Calculated properties

At the r²SCAN level, the tantalum zinc nitride Ta2Zn4N [R-3m] shows a calculated band gap of 0.00 eV. According to r²SCAN, ordered In0.5Al1.5O3 [Pna21] has a calculated band gap of 4.13 eV.